Computed values

Task: estimate the r²SCAN result for a Cl-on-Se substitution (next to 1 Hg and 3 Mg) in ordered Mg<sub>0.5</sub>Hg<sub>0.5</sub>Se (Pmn2<sub>1</sub>) (1 of 16 replaced).
Answer: lattice constant a 4.324 Å, lattice constant b 8.581 Å, lattice constant c 6.094 Å, mean distance from the doped site to its 4 nearest neighbours 2.838 Å and change in volume per atom 1.552 %

Task: estimate the r²SCAN result for an AlAg<sub>5</sub>(010) slab (Cmmm) (6.0 Å thick).
Answer: surface energy 1.1 J/m2

Q: What does PET-OMat-S (machine-learned potential) give for the (11-20) surface of ScIn3GaN5 (R3m) (6.9 Å film)?
A: The surface energy is 1.3 J/m2.

Task: estimate the r²SCAN result for a neutral C vacancy in Si3CSn2 (Cm) (36-atom cell, from the pure elements).
Answer: defect formation energy 0.6 eV

Task: estimate the HSE result for an InSc<sub>2</sub>S(11-20) slab (R3m) (7.0 Å thick).
Answer: calculated band gap 0.0 eV

Q: What does LDA give for AuPt<sub>12</sub>Sb<sub>3</sub> (P4/mmm)?
A: The density of states within about 0.4 eV of the Fermi level is 0.568 states/eV per atom.

Q: What does r2SCAN+rVV10 give for an AgCoTi<sub>4</sub>(101) slab (P4/mmm) (11.3 Å thick)?
A: The density of states within about 0.2 eV of the Fermi level is 0.725 states/eV per atom, the spin polarisation near the Fermi level is 19.01 % and the largest spin moment on one atom is 1.529 μB.

Q: What does GGA-PBEsol give for Ca substituting for K in K2Na2ThO4 (C2/m) (1 in 6)?
A: The net spin moment of the cell is 0.926 μB and the largest spin moment on one atom is 0.017 μB.

Q: What does r2SCAN+rVV10 give for a Co-on-Al substitution in AlY<sub>3</sub>N (Pm-3m) (1 of 7 replaced)?
A: The substitution energy is 2.0 eV.

Q: What does GGA-PBEsol give for a MoNb<sub>5</sub>Ti<sub>2</sub>(100) slab (I4/mmm) (11.4 Å thick)?
A: The density of states within about 0.2 eV of the Fermi level is 1.532 states/eV per atom.

Q: What does r²SCAN give for a perovskite scandium chromite(001) slab (5.0 Å thick) (remark: not the ground state)?
A: The ionization energy is 5.2 eV.

Task: estimate the PET-OMat-S (machine-learned potential) result for Y substituting for Sr in BaSr2Ca3 (P4/mmm) (1 in 8).
Answer: substitution energy 0.4 eV